Relaxed structures from a DFT study of these cases:
- an O vacancy with 2 N in place of 2 O beside it near the interface of orthorhombic Hf0.5Zr0.5O2(100) on amorphous SiO2
- an O vacancy near the interface of orthorhombic Hf0.5Zr0.5O2(100) on amorphous SiO2

They can include metastable forms and reference structures, such as a clean host or a free molecule. Learned potentials proposed many of the starting structures, and made any amorphous part.

A periodic cell (Hf25N2O171Si37Zr25, charge +2), relaxed in r2SCAN:
260
Lattice="11.3069 0 0 0.0483 11.343 0 0 0 25.8547" pbc="T T T"
O 11.182 10.24 0.035
O 2.841 5.971 0.14
O 6.728 1.013 0.156
O 4.93 7.63 0.217
O 7.253 8.803 0.246
O 9.302 1.814 0.268
O 0.319 6.724 0.292
O 4.868 4.057 0.397
O 2.44 10.886 0.373
Zr 2.433 1.801 0.923
Zr 9.106 4.059 0.911
Hf 1.077 4.914 0.899
Hf 3.543 9.252 1.024
Zr 4.633 5.801 1.24
Zr 11.283 8.556 1.156
Hf 5.921 2.721 1.339
Zr 6.832 10.648 1.269
Hf 10.469 0.563 1.431
Hf 8.224 7.353 1.368
O 8.802 10.692 1.748
O 4.258 1.543 1.777
O 10.908 3.637 1.821
O 6.583 6.15 1.836
O 1.846 8.406 1.87
O 7.697 3.272 2.417
O 2.034 3.376 2.414
O 5.316 10.059 2.412
O 0.936 1.051 2.486
O 9.905 7.883 2.535
O 3.234 5.555 2.645
O 8.892 5.564 2.564
O 4.157 7.893 2.642
O 6.503 0.977 2.748
O 11.041 10.188 2.701
O 0.704 6.083 2.928
O 5.301 3.959 3.006
O 7.484 8.637 2.957
O 9.795 1.567 3.125
O 3.003 10.689 3.066
Zr 4.598 0.473 3.607
Zr 0.269 2.809 3.595
Zr 7.057 5.07 3.607
Zr 2.416 7.297 3.58
Zr 9.267 9.654 3.703
Hf 5.643 8.563 3.935
Hf 7.965 1.761 4.012
Hf 3.432 4.037 3.977
Hf 10.302 6.262 3.98
Hf 1.25 10.851 3.996
O 5.825 6.495 4.449
O 3.479 1.944 4.465
O 10.319 4.193 4.509
O 1.244 8.758 4.505
O 8.109 11.055 4.552
O 9.582 8.053 5.041
O 5.068 10.305 5.041
O 0.504 1.257 5.103
O 7.313 3.51 5.059
O 2.764 5.777 5.096
O 1.664 3.535 5.186
O 8.457 5.796 5.198
O 3.946 8.049 5.249
O 6.193 1.248 5.331
O 10.712 10.351 5.333
O 4.694 4.207 5.7
O 0.169 6.485 5.715
O 6.971 8.781 5.667
O 9.171 1.954 5.811
O 2.451 11.043 5.759
Zr 4.6 6.307 6.226
Zr 2.301 1.78 6.266
Zr 9.105 4.048 6.251
Zr 0.087 8.593 6.268
Zr 6.869 10.845 6.283
Hf 5.885 2.837 6.619
Hf 1.393 5.114 6.595
Hf 8.14 7.399 6.554
Hf 3.655 9.641 6.586
Hf 10.382 0.581 6.679
O 6.439 6.218 7.105
O 1.936 8.486 7.124
O 4.163 1.685 7.152
O 10.948 3.951 7.163
O 8.686 10.796 7.257
O 9.898 7.94 7.639
O 7.651 3.401 7.739
O 3.163 5.635 7.656
O 5.409 10.186 7.665
O 0.845 1.108 7.759
O 2.021 3.377 7.812
O 8.796 5.657 7.819
O 4.296 7.94 7.852
O 6.544 1.115 7.987
O 11.069 10.198 7.953
O 7.527 8.514 8.32
O 5.293 3.933 8.379
O 0.77 6.22 8.359
O 3.064 10.728 8.394
O 9.759 1.705 8.542
Zr 2.527 7.419 8.845
Zr 4.711 0.619 8.912
Zr 0.178 2.907 8.868
Zr 6.956 5.211 8.891
Zr 9.252 9.685 8.924
Hf 10.21 6.352 9.137
Hf 3.479 4.029 9.2
Hf 5.71 8.631 9.24
Hf 1.291 10.81 9.3
Hf 7.869 1.976 9.355
O 5.674 6.56 9.711
O 1.282 8.775 9.706
O 3.513 1.982 9.807
O 10.307 4.315 9.834
O 2.771 5.792 10.192
O 9.621 8.069 10.185
O 8.346 11.283 10.192
O 0.553 1.238 10.339
O 5.176 10.404 10.275
O 1.644 3.516 10.375
O 7.21 3.724 10.433
O 8.405 5.948 10.408
O 6.117 1.401 10.578
O 3.901 8.155 10.585
O 10.767 10.314 10.561
O 7.108 8.999 10.846
O 4.547 4.221 11.072
O 11.331 6.496 11.053
O 8.956 2.253 11.235
O 2.539 10.991 11.151
Zr 0.124 8.505 11.439
Zr 4.418 6.354 11.501
Zr 6.646 10.936 11.53
Hf 9.955 0.571 11.573
Zr 2.438 1.791 11.613
Zr 9.019 4.314 11.568
Hf 1.318 5.068 11.57
Hf 8.209 7.568 11.787
N 0.47 1.364 11.876
Hf 5.904 3.039 12.16
O 6.366 6.432 12.164
Hf 3.408 9.539 12.3
O 10.903 4.076 12.437
O 1.779 8.443 12.354
O 4.108 1.522 12.79
O 2.624 6.083 12.761
O 9.755 8.56 12.755
O 8.833 5.943 13.041
O 6.54 1.195 13.13
N 2.05 3.469 13.134
O 5.171 10.52 13.073
O 7.514 3.928 13.227
O 4.568 7.728 13.248
O 9.424 11.052 13.213
O 7.213 8.444 13.4
Si 6.103 7.32 13.578
O 4.827 3.816 13.661
Si 5.117 0.663 13.779
Si 0.487 3.783 13.784
Si 9.856 9.673 13.974
O 2.734 10.03 14.138
Si 7.864 5.252 14.196
Si 3.346 3.746 14.3
O 0.645 5.356 14.302
O 0.127 9.531 14.299
Si 2.092 6.164 14.356
O 11.094 2.644 14.626
O 6.585 6.183 14.653
O 1.901 7.609 14.969
Si 1.611 9.218 14.956
O 3.117 5.172 15.095
O 8.903 9.502 15.235
O 4.944 0.869 15.371
O 3.06 2.573 15.396
O 8.733 5.031 15.535
O 0.217 0.373 15.928
Si 11.031 1.889 16.055
Si 4.229 2.008 16.353
O 9.473 1.838 16.455
O 9.602 7.368 16.507
O 1.508 9.605 16.535
O 5.186 3.298 16.615
Si 9.106 8.898 16.724
Si 9.431 5.792 16.816
O 0.606 2.719 17.127
O 10.827 5.041 17.116
Si 0.371 10.599 17.114
O 10.286 9.789 17.387
O 7.577 3.19 17.513
O 7.698 8.998 17.529
O 3.724 1.493 17.811
Si 8.785 2.216 17.866
Si 6.1 3.656 17.903
Si 11.19 3.796 18.104
O 8.65 5.645 18.2
O 6.123 5.218 18.346
O 0.654 0.071 18.472
O 8.274 0.871 18.577
O 9.89 3.039 18.731
Si 7.033 8.869 19.021
O 5.606 2.713 19.116
Si 7.398 5.839 19.18
O 5.412 8.936 19.207
Si 4.26 1.845 19.332
O 0.836 4.25 19.296
O 1.274 6.842 19.648
O 7.39 7.396 19.563
O 0.598 9.344 19.904
O 7.666 10.041 19.931
Si 8.455 0.072 19.97
Si 0.282 10.911 19.962
O 4.636 0.478 20.084
O 10.037 11.096 20.243
O 3.316 2.667 20.381
Si 1.225 5.384 20.352
O 7.569 5.009 20.55
Si 1.502 8.19 20.521
O 3.045 8.661 20.457
Si 4.644 8.715 20.637
O 2.694 5.118 20.942
O 1.017 0.365 21.11
O 7.98 1.042 21.149
O 5.133 4.339 21.24
Si 3.612 3.9 21.429
O 5.157 7.37 21.379
O 0.208 5.446 21.621
Si 4.674 0.114 21.671
O 5.045 9.887 21.683
Si 6.619 4.589 21.789
O 0.932 7.928 22.023
O 3.272 0.388 22.374
Si 7.236 1.638 22.418
O 7.207 3.241 22.424
Si 1.697 0.603 22.54
O 5.758 1 22.478
Si 0.408 6.578 22.772
O 6.508 5.753 22.912
Si 5.455 6.982 22.918
O 3.386 3.64 23.022
O 1.397 2.084 23.131
O 10.36 6.687 23.644
O 4.084 6.634 23.687
O 6.15 8.212 23.738
O 1.227 10.883 23.667
O 8.08 1.278 23.768
O 1.586 6.219 23.809
Si 2.512 2.807 24.099
Si 2.792 6.913 24.643
O 3.314 1.697 24.952
Si 10.172 6.388 25.236
O 2.632 8.442 25.158
Si 5.871 8.657 25.24
Si 1.136 11.066 25.25
Si 7.928 1.828 25.254
O 1.866 3.543 25.455
O 10.672 4.735 25.497
O 7.439 3.337 25.618
O 5.198 10.078 25.641
O 0.594 1.19 25.794
O 8.629 5.847 25.803
O 9.671 7.941 25.827

A periodic cell (Hf25N2O171Si37Zr25, charge +2), relaxed in r2SCAN:
260
Lattice="11.3069 0 0 0.0483 11.343 0 0 0 25.8547" pbc="T T T"
O 11.184 10.243 0.033
O 6.736 1.015 0.164
O 2.856 5.966 0.15
O 4.944 7.62 0.21
O 7.263 8.802 0.243
O 9.308 1.821 0.274
O 0.33 6.731 0.299
O 4.872 4.053 0.403
O 2.445 10.876 0.371
Zr 2.44 1.802 0.934
Zr 9.115 4.065 0.922
Hf 1.084 4.922 0.913
Hf 3.55 9.236 1.003
Zr 4.648 5.796 1.249
Zr 11.291 8.565 1.161
Zr 6.84 10.646 1.274
Hf 10.478 0.57 1.436
Hf 5.931 2.724 1.351
Hf 8.232 7.357 1.376
O 4.264 1.549 1.79
O 10.919 3.64 1.83
O 6.596 6.149 1.838
O 8.811 10.696 1.75
O 1.859 8.407 1.867
O 7.708 3.277 2.425
O 2.047 3.377 2.433
O 5.329 10.069 2.426
O 0.947 1.057 2.492
O 9.915 7.891 2.541
O 8.905 5.569 2.57
O 4.171 7.9 2.637
O 3.246 5.56 2.656
O 11.056 10.196 2.696
O 6.511 0.986 2.753
O 0.718 6.088 2.928
O 5.31 3.968 3.011
O 7.49 8.641 2.96
O 9.806 1.57 3.13
O 3.017 10.704 3.087
Zr 4.613 0.478 3.617
Zr 0.283 2.814 3.605
Zr 7.067 5.077 3.618
Zr 2.433 7.304 3.581
Zr 9.28 9.664 3.704
Hf 5.649 8.573 3.943
Hf 7.974 1.771 4.017
Hf 3.444 4.047 3.993
Hf 10.316 6.271 3.982
Hf 1.262 10.859 4.003
O 5.83 6.506 4.448
O 3.513 1.951 4.501
O 10.338 4.202 4.514
O 1.251 8.763 4.494
O 8.108 11.059 4.549
O 9.592 8.061 5.043
O 0.523 1.264 5.114
O 7.324 3.519 5.06
O 2.775 5.79 5.106
O 5.08 10.319 5.071
O 1.686 3.535 5.2
O 8.472 5.805 5.198
O 6.201 1.258 5.345
O 3.955 8.071 5.25
O 10.723 10.356 5.306
O 4.705 4.218 5.71
O 0.185 6.486 5.712
O 6.973 8.788 5.68
O 9.183 1.962 5.802
O 2.461 11.046 5.785
Zr 4.606 6.333 6.233
Zr 2.337 1.782 6.287
Zr 9.126 4.059 6.253
Zr 0.113 8.598 6.252
Zr 6.884 10.854 6.289
Hf 5.88 2.846 6.629
Hf 1.402 5.112 6.609
Hf 8.148 7.405 6.553
Hf 3.682 9.657 6.622
Hf 10.4 0.589 6.657
O 6.456 6.217 7.086
O 1.968 8.5 7.105
O 4.164 1.706 7.239
O 10.967 3.933 7.175
O 8.704 10.794 7.224
O 9.914 7.947 7.629
O 7.66 3.418 7.718
O 3.191 5.626 7.661
O 5.447 10.206 7.736
O 0.876 1.098 7.776
O 2.037 3.368 7.841
O 8.826 5.668 7.819
O 4.328 7.959 7.859
O 11.085 10.19 7.891
O 6.551 1.12 7.995
O 0.794 6.25 8.328
O 7.541 8.508 8.344
O 5.317 3.945 8.394
O 9.793 1.692 8.496
O 3.101 10.733 8.454
Zr 2.549 7.433 8.835
Zr 0.186 2.873 8.89
Zr 6.961 5.263 8.878
Zr 9.274 9.652 8.878
Zr 4.79 0.575 9.001
Hf 10.248 6.401 9.135
Hf 3.505 4.042 9.211
Hf 7.879 2.015 9.308
Hf 5.72 8.696 9.325
Hf 1.257 10.831 9.265
O 5.692 6.603 9.71
O 1.285 8.76 9.658
O 10.436 4.401 9.839
O 3.62 1.957 10.001
O 8.431 11.31 10.082
O 2.761 5.787 10.176
O 9.644 8.1 10.212
O 1.69 3.468 10.357
O 7.241 3.771 10.396
O 8.435 5.98 10.372
O 5.189 10.465 10.445
O 0.469 1.281 10.528
O 10.836 10.283 10.468
O 3.931 8.194 10.57
O 6.3 1.42 10.657
O 7.096 8.994 10.912
O 9.114 2.353 11.012
O 4.595 4.287 11.049
O 0.065 6.528 11.048
O 2.333 10.959 11.128
Hf 9.899 0.554 11.315
Zr 2.333 1.694 11.538
Zr 9.034 4.335 11.493
Hf 1.269 5.023 11.519
Zr 4.407 6.377 11.488
Zr 0.2 8.533 11.46
Hf 8.226 7.554 11.786
Zr 6.874 10.949 11.825
Hf 5.965 3.073 12.097
O 6.377 6.36 12.145
Hf 3.492 9.643 12.241
O 1.91 8.453 12.269
O 10.88 3.951 12.389
O 2.568 6.018 12.713
N 9.085 10.537 12.681
O 9.88 8.231 12.846
O 8.538 0.558 12.895
O 3.564 0.974 12.959
O 8.829 5.854 13.005
N 1.942 3.344 13.091
O 6.12 1.316 13.16
O 7.535 3.836 13.206
O 5.303 10.408 13.207
O 4.587 7.638 13.255
O 7.266 8.3 13.475
O 4.662 3.526 13.555
Si 6.116 7.205 13.58
Si 0.415 3.725 13.768
Si 4.859 0.547 13.854
Si 9.826 9.504 13.877
O 0.151 9.64 14.066
O 2.791 9.948 14.116
Si 7.884 5.162 14.168
Si 3.23 3.617 14.264
O 0.589 5.289 14.263
Si 2.04 6.099 14.295
O 11.018 2.595 14.625
O 6.564 6.027 14.632
Si 1.584 9.181 14.833
O 1.78 7.554 14.862
O 3.069 5.087 15.008
O 8.988 9.551 15.224
O 2.911 2.525 15.43
O 4.772 0.785 15.455
O 8.779 4.981 15.495
O 0.162 0.354 15.937
Si 10.956 1.862 16.072
Si 4.093 1.971 16.385
O 9.569 7.367 16.449
O 1.418 9.536 16.41
O 9.399 1.798 16.465
O 5.058 3.27 16.595
Si 9.102 8.901 16.711
Si 9.414 5.789 16.777
O 0.514 2.703 17.146
O 10.813 5.07 17.134
Si 0.362 10.551 17.087
O 7.478 3.193 17.432
O 10.276 9.763 17.423
O 7.68 9.007 17.487
Si 8.682 2.235 17.845
O 3.612 1.498 17.865
Si 6.004 3.656 17.851
Si 11.118 3.803 18.114
O 8.576 5.645 18.124
O 6.046 5.223 18.287
O 0.809 11.307 18.445
O 8.138 0.922 18.593
O 9.78 3.079 18.703
Si 7.023 8.876 18.989
O 5.537 2.739 19.093
Si 7.332 5.832 19.113
O 5.406 8.977 19.2
O 0.762 4.236 19.316
Si 4.21 1.853 19.354
O 7.342 7.386 19.506
O 1.242 6.838 19.658
Si 8.44 0.085 19.942
O 7.714 10.015 19.899
Si 0.296 10.903 19.939
O 0.521 9.321 19.99
O 4.64 0.497 20.098
O 10.053 11.206 20.103
O 3.275 2.655 20.422
Si 1.185 5.377 20.358
O 3.025 8.68 20.415
O 7.514 4.994 20.477
Si 1.491 8.181 20.536
Si 4.625 8.734 20.622
O 2.66 5.109 20.934
O 1.01 0.362 21.101
O 7.987 0.977 21.187
O 5.098 4.339 21.243
Si 3.579 3.902 21.447
O 5.131 7.386 21.364
O 0.186 5.441 21.638
Si 4.667 0.125 21.683
Si 6.6 4.584 21.747
O 5.023 9.894 21.683
O 0.991 7.897 22.058
O 3.262 0.4 22.377
Si 7.234 1.633 22.419
O 7.206 3.236 22.368
Si 1.685 0.607 22.536
O 5.753 1.001 22.497
Si 0.423 6.56 22.794
O 6.517 5.761 22.86
Si 5.454 6.982 22.897
O 3.362 3.655 23.041
O 1.384 2.086 23.135
O 4.093 6.616 23.677
O 10.375 6.697 23.659
O 6.152 8.205 23.728
O 1.222 10.887 23.665
O 8.08 1.306 23.773
O 1.594 6.175 23.831
Si 2.496 2.805 24.111
Si 2.806 6.89 24.642
O 3.304 1.693 24.955
O 2.646 8.425 25.145
Si 10.181 6.394 25.248
Si 5.884 8.649 25.235
Si 7.932 1.838 25.265
Si 1.14 11.068 25.25
O 1.864 3.539 25.474
O 10.681 4.742 25.509
O 7.443 3.345 25.631
O 5.208 10.07 25.64
O 0.602 1.19 25.801
O 8.637 5.852 25.809
O 9.68 7.946 25.838

A periodic cell (Hf25N2O171Si37Zr25, charge +1, net moment 1 μB), relaxed in r2SCAN:
260
Lattice="11.3069 0 0 0.0483 11.343 0 0 0 25.8547" pbc="T T T"
O 11.186 10.255 0.018
O 2.848 5.991 0.14
O 6.728 1.037 0.15
O 4.928 7.648 0.219
O 7.251 8.821 0.241
O 9.302 1.841 0.257
O 0.323 6.751 0.291
O 4.866 4.081 0.387
O 2.439 10.907 0.358
Zr 2.427 1.82 0.92
Zr 9.107 4.085 0.915
Hf 1.079 4.94 0.909
Hf 3.544 9.286 1.047
Zr 11.287 8.581 1.159
Hf 5.914 2.746 1.339
Zr 4.636 5.819 1.25
Zr 6.835 10.67 1.267
Hf 10.469 0.584 1.419
Hf 8.223 7.374 1.373
O 8.803 10.709 1.732
O 4.256 1.558 1.76
O 10.911 3.653 1.805
O 6.586 6.171 1.833
O 1.849 8.422 1.866
O 7.695 3.29 2.409
O 2.033 3.391 2.408
O 5.323 10.066 2.407
O 0.941 1.064 2.454
O 9.91 7.9 2.534
O 3.226 5.567 2.64
O 8.893 5.584 2.559
O 4.155 7.907 2.649
O 6.494 0.995 2.74
O 11.039 10.21 2.688
O 0.705 6.096 2.916
O 5.299 3.987 2.992
O 7.487 8.652 2.955
O 3.01 10.696 3.026
O 9.793 1.587 3.1
Zr 4.601 0.483 3.604
Zr 0.27 2.824 3.591
Zr 7.062 5.088 3.616
Zr 2.417 7.309 3.592
Zr 9.27 9.668 3.706
Hf 5.647 8.572 3.944
Hf 7.964 1.78 4.006
Hf 3.436 4.055 3.982
Hf 10.306 6.277 3.983
Hf 1.258 10.859 3.979
O 3.493 1.962 4.44
O 5.827 6.508 4.447
O 10.325 4.212 4.49
O 1.245 8.771 4.493
O 8.11 11.072 4.536
O 0.512 1.26 5.044
O 7.309 3.526 5.046
O 9.58 8.068 5.036
O 5.07 10.319 5.034
O 2.765 5.79 5.092
O 1.673 3.543 5.184
O 8.467 5.809 5.197
O 6.2 1.262 5.327
O 3.95 8.064 5.256
O 10.724 10.355 5.316
O 4.695 4.22 5.696
O 0.184 6.503 5.701
O 6.971 8.794 5.664
O 2.475 11.056 5.724
O 9.178 1.976 5.771
Zr 4.596 6.32 6.245
Zr 2.313 1.788 6.257
Zr 9.111 4.058 6.259
Zr 0.083 8.604 6.274
Zr 6.866 10.861 6.291
Hf 10.373 0.595 6.645
Hf 5.883 2.844 6.629
Hf 1.39 5.12 6.605
Hf 8.142 7.414 6.562
Hf 3.661 9.662 6.6
O 10.955 3.965 7.137
O 6.442 6.227 7.103
O 1.937 8.519 7.118
O 4.159 1.702 7.155
O 8.684 10.802 7.218
O 0.846 1.112 7.643
O 9.903 7.941 7.624
O 7.648 3.409 7.719
O 3.16 5.647 7.651
O 5.414 10.202 7.672
O 2.018 3.383 7.83
O 8.793 5.669 7.814
O 4.299 7.958 7.857
O 6.53 1.141 7.993
O 11.04 10.226 7.958
O 0.772 6.242 8.344
O 7.532 8.538 8.318
O 5.288 3.951 8.382
O 3.067 10.757 8.398
O 9.758 1.722 8.46
Zr 2.523 7.436 8.845
Zr 0.191 2.873 8.87
Zr 6.958 5.209 8.889
Zr 9.223 9.731 8.948
Zr 4.709 0.638 8.964
Hf 10.216 6.372 9.129
Hf 3.479 3.997 9.233
Hf 5.718 8.672 9.255
Hf 1.259 10.857 9.266
Hf 7.91 1.937 9.35
O 5.701 6.589 9.704
O 1.264 8.783 9.685
O 3.524 1.993 9.843
O 10.315 4.324 9.803
O 8.284 11.272 10.066
O 0.566 1.256 10.205
O 2.765 5.794 10.188
O 9.637 8.1 10.173
O 5.216 10.432 10.315
O 1.627 3.516 10.42
O 7.264 3.692 10.423
O 8.414 5.954 10.385
O 6.153 1.419 10.618
O 3.91 8.176 10.559
O 10.797 10.363 10.613
O 7.127 9.003 10.864
O 11.321 6.507 11.05
O 4.593 4.269 11.059
O 9.088 2.206 11.206
O 2.466 10.988 11.15
Zr 0.146 8.538 11.443
Zr 9.022 4.295 11.526
Zr 4.438 6.375 11.477
Hf 1.317 5.101 11.574
Zr 6.777 10.982 11.565
Hf 10.332 0.72 11.667
Zr 2.23 1.748 11.692
Hf 8.224 7.56 11.767
Hf 5.864 3.036 12.164
O 6.384 6.424 12.154
O 1.822 8.428 12.316
Hf 3.438 9.572 12.25
O 10.899 3.986 12.39
O 4.05 1.528 12.745
O 2.67 6.083 12.743
N 0.64 1.06 12.814
O 9.776 8.468 12.766
O 8.842 5.898 13.005
O 9.252 10.961 12.962
N 2.007 3.495 13.149
O 5.184 10.53 13.056
O 6.499 1.228 13.161
O 7.495 3.905 13.211
O 4.591 7.733 13.23
O 7.247 8.417 13.414
Si 6.119 7.31 13.565
Si 5.055 0.674 13.742
O 4.777 3.818 13.673
Si 0.448 3.829 13.773
Si 9.799 9.707 13.857
O 0.602 5.449 14.141
O 2.747 10.045 14.084
Si 7.862 5.231 14.161
O 0.099 9.631 14.163
Si 3.297 3.766 14.308
Si 2.072 6.214 14.302
O 6.585 6.158 14.636
O 11.02 2.82 14.733
O 1.843 7.655 14.906
Si 1.568 9.273 14.85
O 3.026 5.194 15.101
O 8.919 9.598 15.186
O 4.874 0.885 15.343
O 2.995 2.603 15.412
O 8.746 5.044 15.501
O 0.199 0.447 15.919
Si 11.003 1.951 16.092
Si 4.183 2.022 16.33
O 9.574 7.421 16.441
O 1.455 9.638 16.436
O 9.446 1.853 16.494
O 5.137 3.322 16.583
Si 9.093 8.96 16.662
Si 9.414 5.844 16.766
O 10.811 5.103 17.111
Si 0.357 10.637 17.065
O 0.564 2.749 17.199
O 10.267 9.838 17.361
O 7.534 3.259 17.46
O 7.681 9.049 17.476
O 3.706 1.515 17.804
Si 8.728 2.289 17.868
Si 6.053 3.709 17.855
Si 11.141 3.864 18.121
O 8.61 5.71 18.14
O 6.077 5.275 18.293
O 0.708 0.052 18.44
O 8.169 0.974 18.599
O 9.817 3.133 18.736
Si 7.021 8.92 18.971
O 5.575 2.782 19.086
Si 7.359 5.888 19.121
O 5.401 9.005 19.188
Si 4.248 1.889 19.313
O 0.784 4.318 19.313
O 7.354 7.442 19.514
O 1.288 6.9 19.664
Si 8.432 0.124 19.945
O 0.546 9.374 19.95
O 7.684 10.07 19.887
Si 0.28 10.95 19.93
O 4.656 0.536 20.074
O 10.033 11.201 20.139
O 3.297 2.699 20.368
Si 1.212 5.441 20.363
O 3.036 8.754 20.449
O 7.533 5.053 20.488
Si 1.502 8.248 20.54
Si 4.64 8.783 20.623
O 2.679 5.146 20.94
O 0.993 0.408 21.092
O 7.972 1.022 21.181
O 5.115 4.367 21.23
Si 3.595 3.926 21.424
O 5.134 7.431 21.366
O 0.198 5.506 21.63
Si 4.673 0.173 21.661
Si 6.609 4.63 21.747
O 5.064 9.948 21.67
O 0.964 7.971 22.05
O 3.255 0.422 22.338
Si 7.227 1.683 22.415
O 7.224 3.286 22.368
Si 1.682 0.638 22.523
O 5.734 1.075 22.48
Si 0.417 6.624 22.791
O 6.508 5.801 22.863
Si 5.445 7.023 22.901
O 3.374 3.662 23.014
O 1.384 2.117 23.117
O 1.225 10.911 23.648
O 4.084 6.655 23.675
O 10.366 6.734 23.652
O 6.139 8.244 23.733
O 8.067 1.333 23.763
O 1.593 6.241 23.817
Si 2.499 2.83 24.096
Si 2.801 6.939 24.65
O 3.3 1.712 24.934
Si 10.173 6.417 25.243
O 2.639 8.468 25.157
Si 5.864 8.677 25.244
Si 1.136 11.086 25.235
Si 7.923 1.862 25.258
O 1.863 3.566 25.452
O 10.674 4.766 25.494
O 7.434 3.368 25.617
O 5.196 10.101 25.641
O 0.59 1.21 25.771
O 8.629 5.872 25.799
O 9.671 7.966 25.833
